Calculated properties

HfTe6TiZr (Cm, no. 8), +1% axial strain in the [010] direction | r²SCAN+D3(BJ) | lattice parameter along the a axis 14.96 Å | unit-cell edge length b 3.946 Å | c-axis length 9.514 Å | ρ 6.729 g/cm^3 | nearest-neighbor distance averaged over all atoms 2.828 Å | shortest Zr nearest-neighbour distance 2.866 Å